DFT results

## La2Ni3CuAs4 [P-4m2], Au dopant on a Cu site (Au(Cu)), 1/4 substitution
r²SCAN+rVV10 results
remark: doubtful: it includes the strain energy of another functional's geometry
substitutional energy: 0.5 eV